Calculated properties

Within r2SCAN, orthorhombic Lu3 O7 Ru1 (Amm2) is found to have a root-mean-square displacement of lutetium atoms along a at 298 K of 0.063 angstrom, an rms displacement of Lu along the b axis at 298 K of 0.067 angstrom, a Lu c-axis RMS displacement at 298 K of 0.077 angstrom, a root-mean-square displacement of ruthenium atoms along a at 298 K of 0.049 angstrom, an rms displacement of Ru along the b axis at 298 K of 0.052 angstrom and a Ru c-axis RMS displacement at 298 K of 0.065 angstrom.